| formula | case | functional | remark | change in initial-state Si 2p binding energy caused by the defect at one atom 3.3 Å from its centre [eV] | average initial-state O 1s BE shift due to the defect for 2 atoms 3.6 Å from its center [eV] | change in initial-state O 1s binding energy caused by the defect at one atom 3.9 Å from its centre [eV] | change in initial-state Si 2p binding energy caused by the defect at one atom 3.9 Å from its centre [eV] | change in initial-state O 1s binding energy caused by the defect at one atom 4.0 Å from its centre [eV] | initial-state Si 2p core-level shift (CLS) in binding energy due to the defect for a single atom at 4.1 Å from its centre (lower in value of 2 inequivalent sites there) [eV] |
|---|---|---|---|---|---|---|---|---|---|
| (001)Si/SiO₂ structure (model no. 2) | regular Si-Si bond with added H and OH (charge 0; 0.6 Å into the Si from the interface; nearest its centre are Si at 0.7 Å, O at 1.3 Å and O at 1.4 Å) in a stack | PBEsol on HSE06 geometries | atoms' shifts narrowly missed their lab check; one small model of the interface | -0.32 | 0.09 | 0.50 | 0.01 | 0.23 | -0.16 |